Calculated properties

compound & case & theory & remark & O 1s binding energy shift in the initial-state approximation, relative to the O mean in the pristine film [eV] & O 1s binding energy shift in the initial-state approximation, relative to the same atom without the defect [eV] \\
\hline
amorphous InGaZnO4 of low density (5.53 g/cm³) & O atom (bonded to 2 In and 3 Zn; 3.65 Å from the defect) at interstitial H (charge -1; as H on metal; nearest metals In at 1.8 Å, In at 2.0 Å, In at 3.3 Å, Zn at 3.4 Å and Ga at 3.4 Å) & r2SCAN meta-GGA & not checked against measurements; a learned potential made the glass; usually not the lowest form at this charge; without the cell's charged background, about 0.2 eV higher per unit of positive charge; with the core hole its sign may differ & 0.08 & -0.14 \\
amorphous In-Zn-O with In:Zn = 1:3 & O atom (bonded to 4 Zn; 2.57 Å from the defect) at interstitial H (charge -1; as a hydroxyl; nearest metals Zn at 2.3 Å, Zn at 2.5 Å, Zn at 2.6 Å, In at 2.7 Å and Zn at 3.0 Å) & r2SCAN meta-GGA & not checked against measurements; a learned potential made the glass; it may ionize in a larger cell; metals trap two of the electrons, and in HSE06 such forms are almost never as stable as charge +1; without the cell's charged background, about 0.2 eV higher per unit of positive charge; with the core hole its sign may differ & -0.13 & 0.02 \\